Computed values

DFT (r2SCAN) gives MgBeSi2As4 in I-4 a lattice thermal conductivity along a at 300 K by the Boltzmann equation in r2SCAN of 30.64 W/(m K), a lattice thermal conductivity along b at 300 K by the Boltzmann equation in r2SCAN of 30.64 W/(m K), a lattice thermal conductivity along c at 300 K by the Boltzmann equation in r2SCAN of 30.54 W/(m K), a free path beyond which half of the heat is carried at 300 K by the Boltzmann equation in r2SCAN of 201.5 nm, a mean lattice thermal conductivity with one isotope of each element at 300 K by the Boltzmann equation in r2SCAN of 30.91 W/(m K) and a share of the heat-carrying phonons' scattering that is by four-phonon collisions at 300 K by the Boltzmann equation in r2SCAN of 9.8 %.